DFT results

1. trigonal Bi3AlIn2 [P3m1]: MACE-MPA-0 (machine-learned potential) ΔEf 0.0 eV per atom
2. orthorhombic ZrMgH3 [Cmcm]: AM05 (remark: doubtful: it includes the strain energy of another functional's geometry) ΔEf -0.3 eV per atom
3. ZnGeN2 [P3m1]: WC (remark: doubtful: it includes the strain energy of another functional's geometry) ΔEf -0.1 eV per atom
4. orthorhombic GaAgCoSb [Pmn2_1]: r2SCAN+rVV10 (remark: doubtful: it includes the strain energy of another functional's geometry) ΔEf 0.2 eV per atom
5. Mg4SSe3 [Pm]: DFT-PBEsol ΔEf -1.3 eV per atom
6. TaTiSe4 [P-6m2]: PBE+D3(BJ) ΔEf -0.9 eV per atom
7. HfPtSe2Te2, sheet: DFT (LDA) (remark: doubtful: it includes the strain energy of another functional's geometry) ΔEf -0.6 eV per atom
8. hexagonal Lu2Si3O9 [P6_3/mcm]: DFT (LDA) ΔEf -3.4 eV per atom
9. hexagonal MnCa6N5 [P6_3/mcm], FM: DFT-PBEsol ΔEf -1.0 eV per atom
10. trigonal ZnCdSSe [P3m1]: PET-OMat-S (machine-learned potential) ΔEf -0.6 eV per atom
11. CaGa6 [Pm-3m]: WC ΔEf 0.2 eV per atom
12. rock-salt SrO [Fm-3m]: MS2 (remark: doubtful: it includes the strain energy of another functional's geometry) ΔEf -2.8 eV per atom; vs measured: formation enthalpy -141.1 kcal/mol (NaCl type)
13. hexagonal Be2K2AsSb [P-6m2]: PET-MAD-S 1.6 (machine-learned potential) ΔEf -0.4 eV per atom
14. orthorhombic Pb3Sn2CGe4 [Imm2]: DFT-r2SCAN ΔEf 0.5 eV per atom
15. Zr2TiTaSi4 [Pmm2]: DFT-r2SCAN ΔEf -0.5 eV per atom
16. orthorhombic Ti2BaSrO6 [Amm2]: revPBE ΔEf -3.1 eV per atom
17. Cu2CdGeO4 [I4mm]: DFT-PBEsol ΔEf -0.8 eV per atom
18. orthorhombic CoPdSi2 [Pmc2_1]: DFT-PBEsol (remark: doubtful: it includes the strain energy of another functional's geometry) ΔEf -0.6 eV per atom
19. orthorhombic WHfSi4 [F222]: DFT-PBEsol ΔEf -0.5 eV per atom
20. BiSbTe3 [Cc]: PBE+D3(BJ) (remark: doubtful: it includes the strain energy of another functional's geometry) ΔEf 0.0 eV per atom
21. tetragonal Ga16Mn3Sc4 [P4/mmm]: DFT-PBE ΔEf -0.4 eV per atom
22. Mg4NSbCl2 [I-4m2]: DFT-PBEsol ΔEf -0.9 eV per atom
23. rhombohedral Mg2SeSO2 [R3m]: DFT-PBEsol ΔEf -1.2 eV per atom
24. monoclinic Fe2AgF7 [C2/c]: PBE+U ΔEf -2.4 eV per atom
25. ZrTiSi4 [C2/m]: LAK (remark: doubtful: it includes the strain energy of another functional's geometry) ΔEf -0.4 eV per atom
26. hexagonal CuF [P6_3mc]: LAK (remark: doubtful: it includes the strain energy of another functional's geometry) ΔEf -1.3 eV per atom
27. Fe4Pd2PtNi [C2/m]: MACE-MPA-0 (machine-learned potential) ΔEf -0.1 eV per atom
28. tetragonal GaIn4Sb5 [I-4m2]: PET-OMAD-S (machine-learned potential) ΔEf -0.1 eV per atom
29. trigonal GaInP2 [P3m1]: BLYP+D3 ΔEf -0.4 eV per atom
30. InGa2PAs2 [P3m1]: DFT-PBE ΔEf -0.3 eV per atom
31. trigonal PtNbSe2Te2 [P3m1]: rev-vdW-DF2 ΔEf -0.4 eV per atom
32. cubic IrRu2Nb [Fm-3m]: DFT-PBE ΔEf 0.1 eV per atom